Simulation summary

r2SCAN+rVV10 gives ordered AlSb0.5P0.5 (P-4m2) a per-atom electron population of the occupied Al(3p) states of 1.8, a per-atom electron population of the occupied Sb(5s) states of 1.4, a normalized first moment of the occupied Sb 5s projected density of states about the VBM of -9.34 eV, a per-atom electron population of the occupied Sb(5p) states of 3.7, a normalized first moment of the occupied Sb 5p projected density of states about the VBM of -2.43 eV and a per-atom electron population of the occupied P(3p) states of 3.9.